Calculated properties

VASP (PBEsol) predicts that CuGaS2 with 40% CuAlS2, doped with 10^15 cm⁻³ Zn, grown at 850 °C with anion share 1 and copper share 1 has a base-10 logarithm of the compensating charge per cubic centimeter of 17.15 and a dopant supersaturation of -1.40 eV. HSE06 level and multiphonon plus radiative capture, with detailed balance gives Mg paired with P in Al4Ga31In1N36 a temperature of the DLTS peak of 575 K. r2SCAN+rVV10 predicts that CrOCl (space group Pmmn) has a volume per atom of 15.7 A^3/atom. r2SCAN+rVV10 gives Lu2PoO2 (space group I4/mmm) a magnetic moment per atom of 0.00 μ_B/atom.